formula & system & theory & remark & result \\
\hline
AlGaS2Se monolayer (α-In2Se3 type, S-Al-Se-Ga-S bottom to top) & polar initial geometry, 4-coordinated metal lower and 6-coordinated metal upper, then relaxed & DFT-PBEsol & not checked against measurements; another form is lower than the polar one & lattice constant 3.625 angstrom; out-of-plane distance Δz between the two surface atomic planes 6.08 angstrom; central-anion displacement above the metal mid-height 0.329 angstrom; out-of-plane polarization P_2D (positive upward) -13.73 pC/m; vacuum-to-vacuum electrostatic potential step (top minus bottom) -1.550 V \\
a bilayer of ZrSSe (S-Zr-Se from the bottom) on PtSe2 sliding from AbC AbC to AbC BcA stacking & sites lettered from the bottom, anions in capitals, strained to a common lattice & r2SCAN+rVV10 & not checked against measurements & lattice constant 3.709 angstrom; PtSe2 layer strain (biaxial) 0.59 %; biaxial strain, ZrSSe layer with S-Zr-Se ordering from the bottom -0.65 %; magnitude of the electrostatic potential drop across a lone ZrSSe layer on this lattice 0.059 V; change in the electrostatic potential rise from the vacuum below to the vacuum above -92.5 mV; switchable 2D polarisation (half the magnitude of the change in vertical dipole per unit area) 0.409 pC/m \\
bilayer of GaSe-type Ga2SSe (S-Ga-Ga-Se from the bottom) sliding from AbbA BccB to AbbA CaaC stacking & anion positions in capital letters, lowest atomic plane first & r2SCAN+rVV10 & - & unit-cell parameter frozen at the single-layer value 3.664 angstrom \\
GaS 4-layer slab, AbbA/BccB/CaaC/BccB stacking & anion positions in capital letters, lowest atomic plane first & DFT (LDA) & not checked against measurements & unit-cell parameter frozen at the single-layer value 3.532 angstrom; electrostatic potential step Δφ across the slab (vacuum above minus below) -23.3 mV; out-of-plane polarization P_2D (positive upward) -0.206 pC/m \\
AbbA BccB → AbbA CaaC sliding of GaSe-type In2SeTe (Se-In-In-Te from the bottom) on GaSe-type In2SeTe (Te-In-In-Se from the bottom) & anion positions in capital letters, lowest atomic plane first & DFT (LDA) & not checked against measurements & unit-cell parameter frozen at the single-layer value 4.097 angstrom; change in the electrostatic potential rise from the vacuum below to the vacuum above -41.2 mV; switchable 2D polarisation (half the magnitude of the change in vertical dipole per unit area) 0.182 pC/m; barrier height along the sliding path 29.51 meV per unit cell; interlayer sliding barrier per unit area 2.031 meV/Å^2; τ_max for interlayer sliding 443 MPa \\
antiparallel bilayer of CdI2-type CaCl2 sliding from AbC AcB to AbC BaC stacking & anion positions in capital letters, lowest atomic plane first & r2SCAN+rVV10 & - & unit-cell parameter frozen at the single-layer value 4.075 angstrom \\
3-layer stack of α-In2Se3-type Ga2Se3 (fourfold side down) in AbBcA BcCaB CaAbC stacking & anion positions in capital letters, lowest atomic plane first & rev-vdW-DF2 & not checked against measurements & unit-cell parameter frozen at the single-layer value 3.808 angstrom \\
antiparallel bilayer of WGe2N4 sliding from AbBcBbA BaAcAaB to AbBcBbA CbBaBbC stacking & anion positions in capital letters, lowest atomic plane first & r2SCAN+rVV10 & - & unit-cell parameter frozen at the single-layer value 2.997 angstrom \\